Computed values

According to r²SCAN+U, caesium cobaltinitrite (Cs3Co(NO2)6) in Fm-3 has a bulk modulus B of 20 GPa.

At the HSE06 level, Ba2CdAsP in Cmc2_1 shows a computed E_g^dir of 1.15 eV and a computed SOC-corrected band gap of 1.13 eV.

According to r2SCAN, BaMgHF3 in Cmcm has a m_e* along c of 0.45 m₀, an electron mass parallel to the b-axis of 2.6 m₀ and an electron effective mass m_e* along the a direction of 4.6 m₀.

At the r2SCAN level, Ca2NiZn4Ga3 in P-4m2 shows a d_NN(Ni–Zn) of 2.45 Å, a d_NN(Zn–Ga) of 2.45 Å and a d_NN(Ca–Ga) of 3.19 Å.

At the r²SCAN+U level, GdVO3 in Pc shows a second-order elastic constant C44 of 57.3 GPa, a second-order elastic constant C55 of 47.2 GPa, a second-order elastic constant C66 of 49.5 GPa, a second-order elastic constant C15 of -4.3 GPa, a second-order elastic constant C25 of -3.4 GPa and a second-order elastic constant C35 of -1.8 GPa.

According to r2SCAN, CoRuGa2 in P4/mmm has a Co 3d electron count per atom (filled states) of 8.0, an E_F-referenced center of mass of the occupied Co 3d partial DOS of -1.72 eV, a Ru 4d electron count per atom (filled states) of 7.5, an E_F-referenced center of mass of the occupied Ru 4d partial DOS of -2.19 eV, a Ga 4s electron count per atom (filled states) of 1.0 and an E_F-referenced center of mass of the occupied Ga 4s partial DOS of -7.62 eV.

At the r2SCAN level, Hf4PdZn in Cmmm shows a density of states at the Fermi level with spin-orbit coupling of 0.38 per eV per atom.

At the r²SCAN shifted to the HSE06 gap level, alpha-strontium carbodiimide shows a zero-frequency electronic refractive index of 1.79, an optical dielectric constant of 3.22, a refractive index at 589 nm of 1.83, a birefringence in the long-wavelength limit of 0.389, a birefringence (λ = 589 nm) of 0.423 and a V_d of 34.

According to r²SCAN+rVV10 shifted to the HSE06 gap, C15H18ClNO in P2_1 has a threshold energy for direct absorption of 1 per micrometer of 5.27 eV, a computed onset–gap separation (E_onset − E_gap) of 0.02 eV, a threshold energy for direct absorption of 10 per micrometer of 5.39 eV, a direct contribution to the absorption coefficient at 589 nm of 0.00 per μm and a maximum theoretical PV efficiency for a 0.5-micrometer-thick absorber (direct absorption only) of 0.0 %.

At the r²SCAN+rVV10 level, BaBAsS4 in Pnma shows an electron effective mass for density of states calculations of 2.0 m₀, an effective conduction band density of states (300 K) of 7.2e+19 cm⁻³, an energy separation between the two lowest conduction bands of 0.00 eV, a hole effective mass m_p* of 2.0 m₀, a density of states effective mass of holes of 2.9 m₀ and an effective DOS N_v (T = 300 K) of 1.2e+20 cm⁻³.

According to r2SCAN, Sc8CP3Se4 in R-3m has a second-order elastic constant C11 of 193 GPa, a second-order elastic constant C12 of 49.4 GPa, a second-order elastic constant C13 of 58.6 GPa, a second-order elastic constant C33 of 178 GPa, a second-order elastic constant C44 of 75.5 GPa and a second-order elastic constant C14 of -14.1 GPa.

According to r2SCAN, SrAu4 in C2/m has an absorption cross section per unit volume of a small sphere in water from 400 to 700 nm of 27 μm²/μm³ and an absorption cross section per unit volume of a small sphere in water from 700 to 1350 nm of 7.3 μm²/μm³.

According to r2SCAN, Ba3Rh7B2 in R-3m has a ρλ figure of merit along the worst transport axis of 25.2 ×10⁻¹⁶ Ω m².

According to r2SCAN, Sc2Ag2In in P4/mbm has an Im ε_inter at ħω = 0.5 eV of 42, an Im ε_inter at ħω = 0.75 eV of 37, an Im ε_inter at ħω = 1 eV of 37, an Im ε_inter at ħω = 1.25 eV of 21, an Im ε_inter at ħω = 1.5 eV of 18 and an Im ε_inter at ħω = 2 eV of 19.

At the r2SCAN level, Ti4C2SbAs in P-6m2 shows a ħω_p of 3.77 eV, a root mean square (RMS) electron velocity on the Fermi surface of 3.68 ×10⁵ m/s, a ρ_0λ product of 13.5 ×10⁻¹⁶ Ω m², a smallest intraband plasma frequency of 2.62 eV, an ω_p,max of 4.23 eV and a ρλ product along the best axis of 10.8 ×10⁻¹⁶ Ω m².

At the r2SCAN level, Sc2Ir5Si3 in Cmc2_1 shows a ħω_p of 2.01 eV, a root mean square (RMS) electron velocity on the Fermi surface of 3.43 ×10⁵ m/s, a ρ_0λ product of 44.0 ×10⁻¹⁶ Ω m², a smallest intraband plasma frequency of 0.84 eV, an ω_p,max of 2.62 eV and a ρλ product along the best axis of 27.4 ×10⁻¹⁶ Ω m².